DFT results

| crystal | symmetry | case | method | vacuum work function [eV] |
|---|---|---|---|---|
| SrCa2Ir (001) | Cmcm | 18.4 Å thin film | r2SCAN+SOC | 2.8 |
| Ag3Al7 (110) | C2/m | 11.5 Å thin film | hybrid DFT (HSE06) | 4.0 |